Crystal; System; Method; Length of the shortest adsorbate-to-surface Mo-O bond [Å]; Length of the shortest adsorbate-to-surface O-Ge bond [Å]; Largest change in Mo-O bond length on adsorption [Å]; Largest change in Mo-Cl bond length on adsorption [Å]
MoO2Cl2 adsorbed on bare rutile GeO2(110); coverage 0.93 per nm², intact; r2SCAN+rVV10; 2.08; 1.86; 0.149; 0.062